When CsKCa2As2 (Pmmm, No. 47) is calculated with PET-MAD-S 1.6 (machine-learned potential), the volume per atom is 38.3 Å³/atom.